* CH₃OH* → CH₂OH* + H* step on the (101̄5) facet of Ru precovered with 0.6 p-cymene per nm², 1.69 nm² cell, cymene: p-cymene: optB88-vdW//rev-vdW-DF2 (remark: the same calculation in rev-vdW-DF2 missed its lab check on clean surfaces' barriers; the search may have missed a lower arrangement of the layer; the clean surface's cell may differ in width) energy of the transition state less that on the clean surface, both relative to the gas 0.03 eV
* the reaction Rh(hfac)(CO)2* → Rh(CF3C(O)CC(CF3)O)(CO)2* + H* on Rh(111) precovered with 10.2 Si per nm², 1.57 nm² cell, hfac: hexafluoroacetylacetonate: r2SCAN+rVV10//rev-vdW-DF2 (remark: the same calculation in rev-vdW-DF2 missed its lab check on clean surfaces' barriers; the barrier may be too high, as the path starts above the reactants' lowest state; the surface itself rearranges; the slab's lower magnetic state isn't used; it binds differently on the clean surface) energy of the transition state less that on the clean surface, both relative to the gas -0.30 eV